rev-vdW-DF2 with spin-orbit coupling run on 5-layer stack of InSe in AbbA BccB CaaC BccB CaaC stacking, atomic planes listed from the bottom, A/B/C for anions and a/b/c for cations (remark: not checked against measurements) finished: mean electrostatic potential at layer 2's atoms minus layer 1's (from the bottom) = 13.0 mV, mean electrostatic potential at layer 3's atoms minus layer 2's (from the bottom) = -5.6 mV, mean electrostatic potential at layer 4's atoms minus layer 3's (from the bottom) = 11.2 mV, mean electrostatic potential at layer 5's atoms minus layer 4's (from the bottom) = -31.6 mV